Simulation summary

- Si3 Y4 (I4̄3d, no. 220), dilute solid solution of ruthenium: r2SCAN Si-site substitutional solution enthalpy of Ru 0.75 eV, heat of solution of ruthenium on the silicon sublattice at the solubility limit 1.76 eV, change in supercell volume on replacing one silicon atom with ruthenium -3.2 Å³